First-principles data

bare WZ ZnO (10-10) surface, etch step CF3I(g) → CF3 (on 1 O) + I (on 2 Zn) (CF3I breaking its C-I bond), A$_{cell}$ = 1.34 nm²; HSE06-D3(BJ)//r²SCAN+rVV10 (remark: not checked against measurements); energy barrier from the adsorbed reactants to the transition state: 1.94 eV; transition-state energy relative to the separated reactants: 0.98 eV; backward barrier: 4.13 eV
Ge(111) with one H bonded to every outermost Ge atom, etch step (*Ge)2GeI2 + I(g) → (*Ge)GeI3 + *Ge• (I• breaking the Ge-Ge back bond; once the site has reacted with 1 HI), 1.25 nm² slab cell; r²SCAN+rVV10 (remark: this method missed its lab check on barriers; its electronic state is in doubt; semilocal DFT tends to lower or remove radicals' barriers); intrinsic activation energy (relative to the adsorbed reactant): 0.39 eV; barrier height for the reverse reaction: 0.32 eV